* bare SrO-terminated tetragonal SrTiO3(001), etch step *OH + *OH → *O + H2O(g) (H2O forming from OH and a neighbouring OH; once the site has reacted with 2 HF), 1.21 nm² cell: rev-vdW-DF2//r²SCAN+rVV10 (remark: not checked against measurements; the initial surface may have a lower form) activation energy barrier 0.88 eV, reverse activation energy from an intermediate 0.13 eV